Calculated properties

CdHg2ZnS4 [R3m]
functional: HISS+SOC
calculated minimum direct band gap: 1.648 eV

K2AcScSe4 [P2/m]
functional: DSH
calculated electronic band gap: 3.42 eV

VFeSb [P6_3/mmc]
functional: HISS
remark: doubtful
magnetic moment: 1.33 μB per atom

Nb7Pt [P4/mmm]
functional: MACE-MPA-0 (machine-learned potential)
remark: without LO-TO splitting
highest Γ-point phonon frequency: 216 cm-1

ZrPt2 [Immm]
functional: DFT (PBEsol)
bulk modulus B0: 206 GPa

Al2B6N5P3 [P3m1]
functional: HSE06 hybrid DFT
calculated minimum direct band gap: 1.902 eV

ZrTiNSe [P-6m2]
functional: LAK
volume: 15.1 Å3/atom

AlRhF6 [R-3]
functional: HSE06 hybrid DFT
calculated minimum direct band gap: 4.303 eV
directionally averaged hole effective mass (harmonic mean): 4.503 m₀
modulus of rigidity (Hill average): 49.60 GPa
Hill Young's modulus EH: 109.1 GPa
stiffness matrix element C11: 98.63 GPa
stiffness matrix element C12: -17.29 GPa

HfW2C2 [C2/m]
functional: r2SCAN meta-GGA
DOS within ~0.4 eV of EF: 0.407 states/eV per atom

Zn3Zr2TiN6 [C2/m]
functional: DFT (PBEsol)
formation energy: -0.89 eV atom⁻¹

InGaGe2O7 [Imma]
functional: HSE06 hybrid DFT
maximum phonon frequency at Γ (simulation cell): 895.2 cm-1

Li2GaBO4 [I-4]
functional: MACE-MPA-0 (machine-learned potential)
modulus of rigidity (Hill average): 66.94 GPa
Hill Young's modulus EH: 167.2 GPa
stiffness matrix element C11: 185.3 GPa
stiffness matrix element C12: 44.65 GPa
stiffness matrix element C13: 96.48 GPa
stiffness matrix element C33: 157.4 GPa

CsTlO2 [R-3m]
functional: r2SCAN+D4
static dielectric constant ε0: 16.1

Ta3NbMo2C6 [P3m1]
functional: PET-OMAD-S (machine-learned potential)
remark: without LO-TO splitting
highest Γ-point phonon frequency: 698 cm-1

NbOClBr2 [C2]
functional: r2SCAN+D3(BJ)
conduction-band effective mass: 3.81 m₀

CsYBiH [P3m1], same cell size and shape as CsInBiH
functional: HSE06 hybrid DFT
calculated minimum direct band gap: 2.341 eV

L12 NbCo3 [Pm-3m]
functional: HSE06 hybrid DFT
DOS within ~0.2 eV of EF: 0.384 states/eV per atom
mean Fermi velocity ⟨vF⟩: 4.445 10⁵ m/s

MnAl2 [P4/mmm]
functional: HSE06 hybrid DFT
DOS within ~0.2 eV of EF: 0.334 states/eV per atom
electron spin polarization in an energy window around EF: -14.95 %
maximum local spin moment: 3.562 Bohr magnetons

Rb2Li4PSb [Pmm2]
functional: GW (G₀W₀@r2SCAN)
calculated electronic band gap: 1.69 eV

Sc5Al2N7 [R-3m], +1.5% biaxial strain parallel to (0001)
functional: PET-OMAD-S (machine-learned potential)
volume: 10.6 Å3/atom

HgGa2SnAs4 [I-42m]
functional: DFT (PBEsol)
bulk modulus B0: 61 GPa

PdPtGeSi [Pmc2_1]
functional: HSE06 hybrid DFT
DOS within ~0.2 eV of EF: 0.217 states/eV per atom

Cs2MgI2Br2 [I4/mmm]
functional: r2SCAN meta-GGA
crystal density: 4.103 g cm⁻³
mean nearest-neighbor separation: 3.084 Å
a: 5.507 Å
unit cell dimension c: 18.78 Å
⟨dNN⟩ for Br: 2.753 Å
⟨dNN⟩ for I: 2.919 Å

BiAlO3 [Amm2]
functional: HSE06 hybrid DFT
calculated electronic band gap: 3.54 eV